Relaxed structures from a DFT study of AlCl3 adsorbed on Al/Rh-terminated RhAl(110) precovered with 11.9 F per nm²

They can include metastable forms and reference structures, such as a clean host or a free molecule. Learned potentials proposed many of the starting structures, and made any amorphous part.

A slab (Al33Cl3F12Rh32), relaxed in rev-vdW-DF2 with the first 32 atoms held:
80
Lattice="10.3569 0 0 -3.4523 9.7646 0 0 0 27.5" pbc="T T F"
Rh 0.863 1.221 6
Al 3.452 1.221 6
Rh 6.042 1.221 6
Al 8.631 1.221 6
Al 0 3.662 6
Rh 2.589 3.662 6
Al 5.178 3.662 6
Rh 7.768 3.662 6
Rh -0.863 6.103 6
Al 1.726 6.103 6
Rh 4.315 6.103 6
Al 6.905 6.103 6
Al -1.726 8.544 6
Rh 0.863 8.544 6
Al 3.452 8.544 6
Rh 6.042 8.544 6
Al 0 0 8.114
Rh 2.589 0 8.114
Al 5.178 0 8.114
Rh 7.768 0 8.114
Rh -0.863 2.441 8.114
Al 1.726 2.441 8.114
Rh 4.315 2.441 8.114
Al 6.905 2.441 8.114
Al -1.726 4.882 8.114
Rh 0.863 4.882 8.114
Al 3.452 4.882 8.114
Rh 6.042 4.882 8.114
Rh -2.589 7.324 8.114
Al 0 7.324 8.114
Rh 2.589 7.324 8.114
Al 5.179 7.324 8.114
Rh 0.827 1.221 10.187
Rh 6.044 1.202 10.223
Al 8.623 1.229 10.23
Al 3.42 1.251 10.196
Al -0.014 3.639 10.194
Rh 2.576 3.667 10.157
Rh 7.746 3.671 10.201
Rh -0.866 6.113 10.233
Al 1.745 6.088 10.178
Rh 4.345 6.107 10.157
Al 6.923 6.125 10.227
Rh 0.898 8.524 10.216
Al 3.468 8.525 10.243
Rh 6.066 8.539 10.159
Al -1.704 8.565 10.228
Al 5.123 3.644 10.255
Rh 2.684 0.033 12.141
Rh 0.892 4.828 12.051
Rh 2.704 7.127 12.136
Rh 4.381 2.303 12.222
Rh 9.41 2.554 12.164
Rh 5.99 4.882 12.184
Rh 4.48 9.656 12.157
Rh 7.714 7.449 12.259
Al 0.066 0.13 12.502
Al 6.829 2.414 12.485
Al -0.07 7.287 12.491
Al 5.197 7.279 12.576
Al 1.746 9.544 12.595
Al 8.512 5.005 12.752
F 1.252 3.139 13.555
F -0.379 5.827 13.69
F 1.027 8.076 13.725
F 6.27 0.231 13.883
Al 4.216 4.391 13.884
F 2.875 5.467 13.896
F 7.738 2.429 13.956
F 0.29 0.921 14.119
F 2.765 0.614 14.333
F 7.73 4.956 14.466
Al 1.784 1.977 14.738
F 3.467 2.981 14.673
Cl -2.31 7.76 14.69
Cl 4.914 7.543 14.934
F 5.329 4.761 15.245
Al 6.654 6.057 15.44
F 1.356 2.25 16.304
Cl 7.059 5.992 17.485

A slab (Al33Cl3F12Rh32), relaxed in rev-vdW-DF2 with the first 32 atoms held:
80
Lattice="10.3569 0 0 -3.4523 9.7646 0 0 0 27.5" pbc="T T F"
Rh 0.863 1.221 6
Al 3.452 1.221 6
Rh 6.042 1.221 6
Al 8.631 1.221 6
Al 0 3.662 6
Rh 2.589 3.662 6
Al 5.178 3.662 6
Rh 7.768 3.662 6
Rh -0.863 6.103 6
Al 1.726 6.103 6
Rh 4.315 6.103 6
Al 6.905 6.103 6
Al -1.726 8.544 6
Rh 0.863 8.544 6
Al 3.452 8.544 6
Rh 6.042 8.544 6
Al 0 0 8.114
Rh 2.589 0 8.114
Al 5.178 0 8.114
Rh 7.768 0 8.114
Rh -0.863 2.441 8.114
Al 1.726 2.441 8.114
Rh 4.315 2.441 8.114
Al 6.905 2.441 8.114
Al -1.726 4.882 8.114
Rh 0.863 4.882 8.114
Al 3.452 4.882 8.114
Rh 6.042 4.882 8.114
Rh -2.589 7.324 8.114
Al 0 7.324 8.114
Rh 2.589 7.324 8.114
Al 5.179 7.324 8.114
Rh 4.314 6.103 10.135
Rh 6.084 8.52 10.149
Rh 0.832 1.222 10.183
Al 3.416 1.25 10.181
Rh 6.055 1.205 10.203
Al 0 3.636 10.227
Al 5.163 3.649 10.236
Rh 2.58 3.692 10.157
Rh 7.768 3.666 10.167
Rh -0.886 6.129 10.232
Al 6.916 6.103 10.239
Rh 0.906 8.521 10.193
Al 8.588 1.18 10.261
Al 1.734 6.087 10.259
Al 3.483 8.534 10.27
Al -1.697 8.577 10.275
Rh 4.331 2.423 12.143
Rh 9.411 2.395 12.128
Rh 0.749 4.876 12.138
Rh 2.806 0.037 12.17
Rh 5.99 4.787 12.23
Rh 2.596 7.273 12.236
Al 5.173 7.147 12.273
Rh 7.703 7.43 12.317
Rh 4.595 9.538 12.28
Al 5.397 0.032 12.396
Al 8.455 4.91 12.447
Al -0.053 7.353 12.442
Al 0.237 0.154 12.514
F 1.571 3.342 13.436
Al 6.458 2.746 13.657
F 5.912 0.987 13.932
F -0.943 4.98 13.888
F 3.259 5.861 13.912
F 0.55 1.067 14.04
F 8.119 2.456 14.001
F 0.657 7.489 14
F 3.079 1.132 14.269
Al 4.511 4.697 14.364
Al 1.943 2.323 14.782
Cl -2.519 7.495 14.83
Cl 4.62 8.956 14.94
F 5.801 3.474 15.136
F 3.332 3.588 15.133
F 5.191 5.92 15.582
Al 5.923 7.504 15.904
F 1.234 2.361 16.27
Cl 6.165 7.761 17.949

A slab (Al33Cl3F12Rh32), relaxed in rev-vdW-DF2 with the first 32 atoms held:
80
Lattice="10.3569 0 0 -3.4523 9.7646 0 0 0 27.5" pbc="T T F"
Rh 0.863 1.221 6
Al 3.452 1.221 6
Rh 6.042 1.221 6
Al 8.631 1.221 6
Al 0 3.662 6
Rh 2.589 3.662 6
Al 5.178 3.662 6
Rh 7.768 3.662 6
Rh -0.863 6.103 6
Al 1.726 6.103 6
Rh 4.315 6.103 6
Al 6.905 6.103 6
Al -1.726 8.544 6
Rh 0.863 8.544 6
Al 3.452 8.544 6
Rh 6.042 8.544 6
Al 0 0 8.114
Rh 2.589 0 8.114
Al 5.178 0 8.114
Rh 7.768 0 8.114
Rh -0.863 2.441 8.114
Al 1.726 2.441 8.114
Rh 4.315 2.441 8.114
Al 6.905 2.441 8.114
Al -1.726 4.882 8.114
Rh 0.863 4.882 8.114
Al 3.452 4.882 8.114
Rh 6.042 4.882 8.114
Rh -2.589 7.324 8.114
Al 0 7.324 8.114
Rh 2.589 7.324 8.114
Al 5.179 7.324 8.114
Rh 2.574 3.67 10.133
Rh 0.81 1.232 10.181
Al 3.408 1.218 10.169
Al 8.604 1.24 10.233
Al -0.04 3.631 10.223
Rh 7.731 3.677 10.151
Rh -0.86 6.108 10.245
Al 1.75 6.076 10.197
Rh 4.361 6.103 10.169
Al 6.947 6.148 10.23
Rh 0.904 8.508 10.222
Al 3.471 8.526 10.235
Rh 6.069 8.545 10.168
Al -1.7 8.559 10.224
Rh 6.024 1.211 10.265
Al 5.142 3.662 10.256
Rh 2.668 0.02 12.14
Rh 4.236 2.382 12.142
Rh 0.893 4.789 12.073
Rh 2.742 7.126 12.148
Rh 9.141 2.655 12.231
Rh 6.11 4.9 12.166
Rh 4.48 9.671 12.162
Rh -2.596 7.492 12.282
Al 0.061 0.246 12.435
Al -0.001 7.269 12.489
Al 5.25 7.268 12.544
Al 1.734 9.583 12.479
Al 6.704 2.364 12.792
Al 8.529 5.049 12.979
F 2.007 3.121 13.172
F 1.099 8.198 13.7
F 6.188 0.612 13.76
F 3.321 5.412 13.819
F -0.313 5.913 13.788
F 0.338 1.288 13.897
Al 4.577 4.244 14.19
F 2.787 0.752 14.404
F 6.052 3.016 14.381
Al 1.934 2.216 14.67
F 7.786 5.149 14.71
Cl -2.245 7.985 14.678
Cl 4.958 7.82 14.86
F 3.545 3.115 15.104
F 5.385 5.136 15.518
Al 6.723 6.38 15.561
F 1.049 2.733 15.965
Cl 7.118 6.551 17.606

A slab (Al33Cl3F12Rh32), relaxed in rev-vdW-DF2 with the first 32 atoms held:
80
Lattice="10.3569 0 0 -3.4523 9.7646 0 0 0 27.5" pbc="T T F"
Rh 0.863 1.221 6
Al 3.452 1.221 6
Rh 6.042 1.221 6
Al 8.631 1.221 6
Al 0 3.662 6
Rh 2.589 3.662 6
Al 5.178 3.662 6
Rh 7.768 3.662 6
Rh -0.863 6.103 6
Al 1.726 6.103 6
Rh 4.315 6.103 6
Al 6.905 6.103 6
Al -1.726 8.544 6
Rh 0.863 8.544 6
Al 3.452 8.544 6
Rh 6.042 8.544 6
Al 0 0 8.114
Rh 2.589 0 8.114
Al 5.178 0 8.114
Rh 7.768 0 8.114
Rh -0.863 2.441 8.114
Al 1.726 2.441 8.114
Rh 4.315 2.441 8.114
Al 6.905 2.441 8.114
Al -1.726 4.882 8.114
Rh 0.863 4.882 8.114
Al 3.452 4.882 8.114
Rh 6.042 4.882 8.114
Rh -2.589 7.324 8.114
Al 0 7.324 8.114
Rh 2.589 7.324 8.114
Al 5.179 7.324 8.114
Al 8.626 1.233 10.148
Rh 0.853 1.211 10.176
Al 3.436 1.228 10.184
Rh 6.014 1.228 10.178
Al -0.029 3.678 10.185
Rh 2.595 3.659 10.161
Rh 7.733 3.654 10.208
Rh -0.856 6.139 10.204
Al 1.731 6.117 10.187
Rh 4.353 6.096 10.203
Al -1.733 8.527 10.246
Rh 0.863 8.542 10.196
Al 3.447 8.548 10.173
Rh 6.056 8.515 10.231
Al 5.186 3.666 10.278
Al 6.933 6.079 10.309
Rh 2.659 0.002 12.133
Rh 7.682 0.115 12.051
Rh -0.85 2.455 12.09
Rh 0.926 4.744 12.103
Rh 2.599 7.358 12.108
Rh 4.239 2.39 12.155
Rh 5.943 4.919 12.349
Rh -2.559 7.353 12.313
Al 0.084 0.048 12.423
Al 3.443 4.863 12.451
Al 5.217 7.452 12.629
Al 6.87 2.466 12.731
Al 0.091 7.295 12.656
Al 5.228 0.031 12.751
F 8.199 5.256 13.274
F 5.755 9.137 13.64
F 0.706 1.261 13.716
Al 1.742 2.908 13.774
F 0.811 8.693 13.919
F 5.967 1.283 13.986
F 4.106 7.148 13.952
F 8.211 2.929 14.111
F 2.826 4.464 14.147
F 0.046 6.032 14.1
Al -0.926 4.394 14.161
F 3.021 1.949 14.387
F 0.451 3.497 14.952
Cl 5.742 4.764 14.97
Cl -2.488 7.732 15.018
F -1.615 4.87 15.779
Al 7.294 5.886 16.011
Cl 6.908 6.109 18.046

A slab (Al33Cl3F12Rh32), relaxed in rev-vdW-DF2 with the first 32 atoms held:
80
Lattice="10.3569 0 0 -3.4523 9.7646 0 0 0 27.5" pbc="T T F"
Rh 0.863 1.221 6
Al 3.452 1.221 6
Rh 6.042 1.221 6
Al 8.631 1.221 6
Al 0 3.662 6
Rh 2.589 3.662 6
Al 5.178 3.662 6
Rh 7.768 3.662 6
Rh -0.863 6.103 6
Al 1.726 6.103 6
Rh 4.315 6.103 6
Al 6.905 6.103 6
Al -1.726 8.544 6
Rh 0.863 8.544 6
Al 3.452 8.544 6
Rh 6.042 8.544 6
Al 0 0 8.114
Rh 2.589 0 8.114
Al 5.178 0 8.114
Rh 7.768 0 8.114
Rh -0.863 2.441 8.114
Al 1.726 2.441 8.114
Rh 4.315 2.441 8.114
Al 6.905 2.441 8.114
Al -1.726 4.882 8.114
Rh 0.863 4.882 8.114
Al 3.452 4.882 8.114
Rh 6.042 4.882 8.114
Rh -2.589 7.324 8.114
Al 0 7.324 8.114
Rh 2.589 7.324 8.114
Al 5.179 7.324 8.114
Rh 7.771 3.672 10.145
Al 1.727 6.105 10.123
Rh 0.863 1.233 10.211
Al 3.454 1.189 10.184
Rh 6.063 1.209 10.152
Al 8.611 1.246 10.207
Rh 2.605 3.635 10.234
Al 5.219 3.653 10.229
Rh -0.883 6.121 10.204
Rh 4.34 6.09 10.244
Al 6.935 6.12 10.231
Rh 0.851 8.538 10.181
Al 3.448 8.543 10.204
Rh 6.036 8.548 10.191
Al -0.041 3.656 10.25
Al -1.727 8.517 10.272
Rh 7.666 0.024 12.116
Rh 4.47 2.321 12.126
Rh 0.809 4.991 12.094
Rh 2.506 7.28 12.069
Rh -0.822 2.36 12.203
Rh 6.138 4.873 12.164
Rh -0.757 9.731 12.169
Rh 7.626 7.359 12.291
Al 3.595 4.779 12.437
Al -3.431 9.751 12.418
Al 1.689 2.598 12.542
Al 5.109 7.281 12.691
Al -0.176 7.276 12.879
Al 1.694 9.678 12.853
F 7.785 4.512 13.642
F 2.538 3.951 13.677
F 4.147 5.996 13.716
F 2.092 1.468 13.803
F 7.869 1.968 13.858
Al -0.859 4.604 13.888
F 1.151 8.158 13.892
F 4.655 8.484 13.899
Al 6.186 2.335 13.971
F 10.268 0.21 14.244
F -0.527 6.29 14.446
F 5.635 0.671 14.473
Cl 7.03 7.041 14.759
F 5.683 3.411 15.133
F -0.32 3.579 15.086
Al -3.176 9.063 15.737
Cl -1.14 9.279 16.212
Cl 5.665 9.383 17.126

A slab (Al32F12Rh32), relaxed in rev-vdW-DF2 with the first 32 atoms held:
76
Lattice="10.3569 0 0 -3.4523 9.7646 0 0 0 27.5" pbc="T T F"
Rh 0.863 1.221 6
Al 3.452 1.221 6
Rh 6.042 1.221 6
Al 8.631 1.221 6
Al 0 3.662 6
Rh 2.589 3.662 6
Al 5.178 3.662 6
Rh 7.768 3.662 6
Rh -0.863 6.103 6
Al 1.726 6.103 6
Rh 4.315 6.103 6
Al 6.905 6.103 6
Al -1.726 8.544 6
Rh 0.863 8.544 6
Al 3.452 8.544 6
Rh 6.042 8.544 6
Al 0 0 8.114
Rh 2.589 0 8.114
Al 5.178 0 8.114
Rh 7.768 0 8.114
Rh -0.863 2.441 8.114
Al 1.726 2.441 8.114
Rh 4.315 2.441 8.114
Al 6.905 2.441 8.114
Al -1.726 4.882 8.114
Rh 0.863 4.882 8.114
Al 3.452 4.882 8.114
Rh 6.042 4.882 8.114
Rh -2.589 7.324 8.114
Al 0 7.324 8.114
Rh 2.589 7.324 8.114
Al 5.179 7.324 8.114
Rh 2.585 3.666 10.143
Rh 4.331 6.09 10.148
Rh 6.067 8.542 10.142
Rh 0.836 1.233 10.175
Al 3.432 1.239 10.191
Rh 6.067 1.184 10.227
Al 8.624 1.224 10.221
Al -0.007 3.655 10.243
Al 5.161 3.66 10.232
Rh 7.742 3.678 10.175
Rh 0.876 8.52 10.223
Al 3.457 8.525 10.216
Al -1.704 8.572 10.231
Rh -0.877 6.125 10.261
Al 1.73 6.059 10.256
Al 6.918 6.104 10.258
Rh 2.67 0.069 12.148
Rh 4.402 2.348 12.137
Rh 9.248 2.518 12.177
Rh 6.048 4.816 12.194
Rh 0.746 4.883 12.203
Rh 2.768 7.195 12.15
Rh 7.664 7.526 12.224
Rh 4.536 9.606 12.177
Al 5.239 7.221 12.324
Al 0.112 0.239 12.491
Al 0.097 7.344 12.531
Al 1.798 9.686 12.464
Al 8.548 4.948 12.594
Al 6.822 2.378 12.863
F 1.924 3.485 13.506
F 6.408 0.623 13.74
F 1.324 8.331 13.694
F -1.07 7.267 13.831
F 0.364 1.385 13.936
F 2.753 0.769 14.331
F 8.484 4.778 14.281
F 5.085 5.194 14.38
Al 1.945 2.241 14.722
F 6.44 2.889 14.665
F 3.742 2.936 15.16
Al 5.19 3.858 15.432
F 1.274 2.559 16.193
F 5.473 4.141 17.02
